crystal; symmetry; method; result
PtRhScSn; #216; r²SCAN; "permittivity at 633 nm (ε1) 2.6; permittivity at 633 nm (ε2) 11"
Hf3O12SnSr4; #2; r2SCAN+SOC; "valence spin splitting 0.00 meV; valence spin splitting coefficient α 0.00 eV Å; conduction spin splitting 0.00 meV; conduction spin splitting coefficient α 0.00 eV Å"
Hf3ZrPt2; P4mm; r²SCAN; states at the Fermi level 0.46 per eV per atom
Al4CoLa; #63; r²SCAN; states at the Fermi level 0.37 per eV per atom
LiCuPdF6; Pc; r2SCAN+U; magnetic moment 0.00 μB per atom
AgGa4Zn2; #1; r²SCAN; "electrons per atom (filled shells, Ag 4d) 9.7; band centre from the Fermi level (filled shells, Ag 4d) -5.45 eV; electrons per atom (filled shells, Zn 3d) 9.9; band centre from the Fermi level (filled shells, Zn 3d) -7.82 eV; electrons per atom (filled shells, Ga 4s) 1.3; band centre from the Fermi level (filled shells, Ga 4s) -5.97 eV"
Au11Mn3; #12; r²SCAN; magnetic moment 0.00 μB per atom
Li2BaSbH; Cmcm; HSE06; calculated band gap 1.26 eV
Ag5CaF8; #82; r²SCAN; "nearest neighbours (Ag–F) 2.14 Å; nearest neighbours (Ca–F) 2.25 Å"
FSeSr; #71; r²SCAN; "mean Bader basin volume (Sr) 18.1 Å³; mean Bader basin volume (Se) 31.8 Å³; mean Bader basin volume (F) 16.6 Å³"
Cl7Cs3Sr2; #139; r2SCAN+rVV10; "field gradient Vzz (Sr) -0.79 ×10²¹ V/m²; field gradient's asymmetry (Sr) 0.00; quadrupole coupling size (Sr) 5.81 MHz; highest NQR line (Sr) 0.969 MHz"
Al4BaPt4; #87; r²SCAN; volume 19.8 Å³ per atom
Cu4F7Tl; #71; r²SCAN; "sizes of spin moments (with spin-orbit coupling, Cu) 0.42 μB; net spin moment (with spin-orbit coupling) 1.99 μB per formula unit"
Mo5Zr; #12; r²SCAN; "electrons per atom (filled shells, Zr 4d) 3.1; band centre from the Fermi level (filled shells, Zr 4d) -2.15 eV; electrons per atom (filled shells, Mo 4d) 5.2; band centre from the Fermi level (filled shells, Mo 4d) -2.46 eV"
Ca3Ni3PdO8; R-3m; r2SCAN+U; "nearest neighbours (Pd–O) 2.03 Å; nearest neighbours (Ni–O) 2.13 Å; nearest neighbours (Ca–O) 2.30 Å"
C5HN7; #14; r2SCAN+rVV10; formation energy 0.38 eV per atom
C26H22Cu3N8O10; #2; r2SCAN+rVV10 shifted to the HSE06 gap; "refractive index at 589 nm (at 9° from c) 1.83; refractive index at 589 nm (at 43° from a) 1.98; refractive index at 589 nm (at 48° from b) 2.22"
benzene chromium tricarbonyl (C9H6CrO3); #11; r2SCAN+rVV10; "elastic constant (C44) 2.0 GPa; elastic constant (C55) 8.2 GPa; elastic constant (C66) 8.0 GPa; elastic constant (C15) 5.9 GPa; elastic constant (C25) -1.0 GPa; elastic constant (C35) 2.7 GPa"
niobium dioxyfluoride (NbO2F); #19; r²SCAN; "electron mass (along c) 1.5 m_e; electron mass (along a) 1.5 m_e; electron mass (along b) 1.6 m_e"
Ru3Si2V2; #160; r²SCAN; "interband ε2 (3 eV) 29; interband ε2 (5 eV) 12"
CoLa2Ni3P4; #115; r²SCAN; "electrons per atom (filled shells, La 5d) 2.4; electrons per atom (filled shells, La 4f) 0.2; band centre from the Fermi level (filled shells, La 4f) -2.15 eV; electrons per atom (filled shells, Co 3d) 7.8; band centre from the Fermi level (filled shells, Co 3d) -2.23 eV; electrons per atom (filled shells, Ni 3d) 8.8"
B2 CoTi; -; r²SCAN; "states at the Fermi level per eV per atom of its element (Ti 3d) 0.77; states at the Fermi level per eV per atom of its element (Co 3d) 0.19"
AgCl6CrLi2; #146; r2SCAN+U; "hole mass (in the ab plane) 5.8 m_e; hole mass (along c) 5.6 m_e"
Y2CuSi; Amm2; r²SCAN; bulk modulus 78 GPa
Ag3CuS2; I41/a; r2SCAN shifted to the HSE06 gap; "calculated onset above band gap 0.18 eV; onset of direct absorption at 10 per μm 2.63 eV; direct absorption at 589 nm 0.74 per μm; efficiency of an ideal solar cell 0.5 μm thick by direct absorption 18.2 %"
Ti2PtCu; I4/mmm; r²SCAN; "permittivity at 633 nm (ε1) -6.0; permittivity at 633 nm (ε2) 15"
CaInPtSn; #12; r²SCAN; "quadrupole coupling size (In) 115 MHz; highest NQR line (In) 19.1 MHz; field gradient Vzz (Sn) 13.9 ×10²¹ V/m²; field gradient's asymmetry (Sn) 0.18"
Al2CNiSc3; #227; r²SCAN; magnon bandwidth 118 meV
BaIn2Pd3; #191; r²SCAN; "plasma frequency 4.60 eV; rms Fermi velocity 8.87 ×10⁵ m/s; resistivity times mean free path 22.4 ×10⁻¹⁶ Ω m²; lowest plasma frequency 2.42 eV; highest plasma frequency 7.19 eV; resistivity times mean free path along best axis 9.92 ×10⁻¹⁶ Ω m²"
InMgRh2; #123; r²SCAN; resistivity times mean free path along worst axis 12.6 ×10⁻¹⁶ Ω m²
bismuth manganite (BiMnO3); #62; r2SCAN+U; mean spins with what they induce (Mn) 4 μB
zirconium diiodide (ZrI2); #2; r2SCAN+rVV10; electron effective mass 4.10 electron masses